First-principles data

TiAl3-type VPd3, (001) biaxial strain, ε = +1% | HSE06 (remark: doubtful: the cells may be in different spin or electronic states, so their differences needn't come from the stated change) | ΔE vs. the undeformed cell -32.55 meV per atom
dimagnesium carbide [Fm-3m, #225], (001) biaxial strain, ε = +1.5% | vdW-DF3-opt1 | ΔE vs. the undeformed cell 4.182 meV per atom | direction-averaged in-plane stress σ_ip (positive for tension) 4.021 GPa
GeSiC2 [R3m], -1% uniaxial strain along [0001] | SOGGA11 | ΔE vs. the undeformed cell 1.711 meV per atom | uniaxial stress σ (positive in tension) -4.680 GPa
ordered Sn0.9Si0.1 [R3m, #160], (0001) biaxial strain, ε = +3% | PET-MAD-S 1.6 (machine-learned potential) | ΔE vs. the undeformed cell 15.85 meV per atom | direction-averaged in-plane stress σ_ip (positive for tension) 2.403 GPa
ordered Cd0.2Mg0.8S0.8Se0.2 [I-4m2, #119], (110) biaxial strain, ε = -4.5% | r2SCAN | ΔE vs. the undeformed cell 18.11 meV per atom | direction-averaged in-plane stress σ_ip (positive for tension) -2.857 GPa
Ga3P2As [P3m1, #156], (0001) biaxial strain, ε = +1.5% | GFN1-xTB (tight binding) | ΔE vs. the undeformed cell 4.251 meV per atom | direction-averaged in-plane stress σ_ip (positive for tension) 1.938 GPa
Si3GeSn2 [I-4m2, #119], +3% biaxial (001) strain at constant perpendicular cell length | PBEsol | ΔE vs. the undeformed cell 19.16 meV per atom | direction-averaged in-plane stress σ_ip (positive for tension) 3.937 GPa
tetragonal LaVO4 [I41/amd], +2% uniaxial strain along [001] | PET-OMAD-S+D3(BJ) (machine-learned potential) | ΔE vs. the undeformed cell 3.775 meV per atom | uniaxial stress σ (positive in tension) 3.956 GPa